First-principles data

Calculations on an In atom (bonded to 5 O and 1 H; to 6 O without the defect; 1.88 Å from the defect) at an O vacancy holding two H (charge 0; as two H on metals; the missing O was bonded to 1 In, 1 Ga and 2 Zn; nearest metals Ga at 1.8 Å, Zn at 2.0 Å, In at 2.2 Å, Zn at 2.3 Å and In at 3.6 Å) in a-InGaZnO4 (cooling rate 270 K/ps) with LAK on r2SCAN geometries (remark: such values missed their lab check, which had only other elements; a learned potential made the glass) yield a quadrupole coupling C_Q of ¹¹⁵In of -94 MHz.